Calculated properties

SrNiRhAs2 (I-4m2) by DFT-r2SCAN → heat of formation -0.77 eV/atom